- U$_{2}$NBiS$_{2}$ in P-4m2: rVV10 V/N 20.9 Å3/atom
- U3As4 in I-43d: PET-OMat-S (machine-learned potential) (remark: without LO-TO splitting) highest Γ-point phonon frequency 196 cm⁻¹
- C$_{6}$F$_{6}$ in P2$_{1}$/c: HSE06+D3(BJ) calculated minimum direct band gap 4.828 eV
- TaW2S2Se4 in P3m1, at 1 GPa: TM density of electronic states g(E) within roughly 0.2 eV on either side of the Fermi level 0.303 states/eV per atom